Computed values

At the r2SCAN with HSE06's shift level, a-In0.47Zn0.31Sn0.22O1.455 (remark: a learned potential made the glass) shows a refractive index (633 nm) of 2.126.

According to r2SCAN with HSE06's shift, a-ZnO-SnO2-SiO2 (molar ratio 41:30:29) (remark: a learned potential made the glass) has a refractive index (633 nm) of 1.849.

At the r2SCAN with HSE06's shift level, a-Bi2O3-Ga2O3-TeO2 (molar ratio 40.4:35.1:24.6) (remark: a learned potential made the glass) shows a refractive index (633 nm) of 2.160.

According to r2SCAN with HSE06's shift, a-Zn0.63Sn0.22In0.15O1.295 (remark: a learned potential made the glass) has a refractive index (633 nm) of 2.081.

At the r2SCAN with HSE06's shift level, a-ZnO-In2O3-Ga2O3-SiO2 (molar ratio 55.4:24.3:10.8:9.5) (remark: a learned potential made the glass) shows a refractive index (633 nm) of 2.017.

At the r2SCAN with HSE06's shift level, a-ZnO-Ga2O3-GeO2 (molar ratio 72.6:19:8.3) (remark: a learned potential made the glass) shows a refractive index (633 nm) of 1.936.

At the r2SCAN with HSE06's shift level, a-SiO2-La2O3-B2O3-P2O5 (molar ratio 66.7:14:12.7:6.7) (remark: a learned potential made the glass) shows a refractive index (633 nm) of 1.591.

At the r2SCAN with HSE06's shift level, a-SnO2-SiO2-In2O3 (molar ratio 58.1:30.2:11.7) (remark: a learned potential made the glass) shows a refractive index (633 nm) of 1.907.